Calculated properties

## ordered In₀.₈₇₅Ga₀.₁₂₅Se₀.₅S₀.₅ (No. 1)
HSE06+D3(BJ) results
theoretical widest gap near the Fermi level: 1.478 eV
theoretical gap between filled and empty levels: 1.478 eV

## Ga2 Pt1 Rh3 (No. 10)
PBEsol+DMFT results
largest lasting moment of a d shell in the paramagnet: 0.080 μB
largest instantaneous moment of a d shell: 1.227 μB

## Ba2Si (Pnma)
HSE12s results
theoretical band gap: 0.25 eV

## KNa2VO4 (I-42m), (100) surface, 8.6 Å film
vdW-DF-cx results
theoretical smallest direct gap: 3.334 eV

## Al3 Cu3 Nb1 Ta1 (No. 99), Au substituting for Cu (next to 2 Al, 6 Cu, 2 Nb and 2 Ta), 1-in-12 replacement
r²SCAN results
substitution energy: -0.16 eV

## MnAl (P4/mmm), (101) surface, 6.4 Å film
PBEsol+SOC results
density of states within about 0.2 eV of the Fermi level: 0.763 states/eV per atom
largest spin moment on one atom: 2.748 μB
largest orbital moment on one atom, in size: 0.017 μB

## Mo4 Ta5 (No. 164), Nb substituting for Ta (site 3 of 3), 1-in-20 replacement
HSE results
density of states within about 0.4 eV of the Fermi level: 0.681 states/eV per atom

## InBi (P4/nmm), (101) surface, 6.9 Å film
HSE12+SOC results
remark: doubtful: it includes the strain energy of another functional's geometry
surface energy: 0.25 J/m²